Simulation summary

At the HSE06+D3(BJ) level, S_I (site 1 of 2) in H2I3 (Fdd2, no. 43) (1-in-18 replacement) (remark: doubtful) shows an average DOS within approximately ±0.4 eV of the Fermi level of 0.293 states/eV per atom. According to r2SCAN+SOC, the SnPdAg2 (11-20) surface (P-6m2, no. 187) (thickness t = 6.0 Å) (remark: doubtful: it includes the strain energy of another functional's geometry) has a surface formation energy of 0.7 J/m2. At the HSE06 level, Rb2KNaPb4Sb4 (Cm) shows a directionally averaged hole effective mass (harmonic mean) of 0.302 m₀ and an E_mix (ref. RbKPb2Sb2 and RbNaPb2Sb2, both P3m1) of 3.461 meV atom⁻¹. According to LDA, a nanosheet of boron monoselenide (Fmm2, no. 42) (1 monolayer) has a directionally averaged hole effective mass (harmonic mean) of 0.216 m₀. According to HSE06, ordered CsRhSe1.5S0.5 (Cm, no. 8) has a calculated E_gap of 1.9 eV. At the HSE06 level, Li_Zn in zinc silicon nitride (I-42d, no. 122) (1-in-8 replacement) shows a calculated width of the largest electronic gap close to EF of 4.122 eV, a calculated E_LUMO − E_HOMO of 0.000 eV, a total magnetization of the cell of 1 μ_B and a maximum local spin moment of 0.170 μ_B. At the r2SCAN+D3(BJ) level, a sheet of tolbachite (CuCl2) (C2/m) (2 layers) (remark: doubtful) shows a cleaving energy of 0.2 J/m2. According to HSE06, a (100)-cut slab of AlB2P2As (thickness ≈ 9 Å, indices referred to the ordered cell, Sb substituted for the outermost As) has an average DOS within approximately ±0.2 eV of the Fermi level of 0.095 states/eV per atom. According to rev-vdW-DF2, the SrRbCl3 (100) surface (Pnma, no. 62) (thickness t = 7.9 Å) (remark: doubtful: it includes the strain energy of another functional's geometry) has a surface formation energy of 0.3 J/m2. According to r2SCAN, a nanosheet of VHf2S4Te2 has a unit-cell parameter a of 3.556 Å, a b-axis lattice constant of 19.42 Å and a geometric thickness (center to center of the outermost atoms) of 3.695 Å. At the HSEsol level, the Pb2CsF5 (100) surface (I4/mmm, no. 139) (thickness t = 11.8 Å) (remark: doubtful: the cell's symmetry or starting geometry may have kept it from a lower structure) shows a calculated lowest direct band-gap energy E_dir of 4.644 eV. At the PBEsol level, neutral V_Si in Ba3Ge2Si2 (Immm, no. 71) (35-atom supercell, referenced to the pure elements) shows a defect formation energy of 0.9 eV.